Q: What does rev-vdW-DF2 give for Cs$_{2}$Al$_{2}$Se$_{3}$S (space group Pm, no. 6)?
A: The energy of mixing from CsAlS2 and CsAlSe2 in the Ama2 structure is -3.216 meV/atom.